Simulation summary

compound	symmetry	case	functional	electronic density of states near the Fermi level (within about 0.2 eV) [states/eV per atom]
monoclinic Pd3AuZn	C2/c	(001)-oriented surface, thickness t = 6.8 Å	PBEsol	0.714